DFT results

Calculations on the perfect 0° (screw) dislocation in GaP (gallium(III) phosphide) (F-43m) (Burgers vector 1/2⟨110⟩, line along ⟨110⟩, core structure: glide set, reconstructed with a double period, dipole array with cores 19 Å apart) with dielectric-dependent r²SCAN hybrid on r²SCAN geometries (remark: the same calculation in r2SCAN missed its lab check; the lowest core is split in two, so its energy depends on the cell) yield an E_core − E_core(lowest structure in r2SCAN) of 0.014 eV/Å.